DFT results

When MgZnSe2 [R-3m] is calculated with GGA-PBEsol (remark: doubtful: the gap is so narrow that the bands may be inverted), the hole effective mass (harmonic mean over directions) is 0.528 m0.